formula; case; theory; remark; quadrupole coupling C_Q of ¹⁷O [MHz]
amorphous InGaZnO4 of low density (5.53 g/cm³); "O atom (bonded to 1 In and 2 Ga; 3.68 Å from the defect) at interstitial H (charge -1; as H on metal; nearest metals Zn at 1.7 Å, In at 1.9 Å, Zn at 2.9 Å, In at 2.9 Å and In at 3.4 Å)"; HSE06 on r²SCAN geometries; "such values missed their lab check; a learned potential made the glass; usually not the lowest form at this charge"; 6.01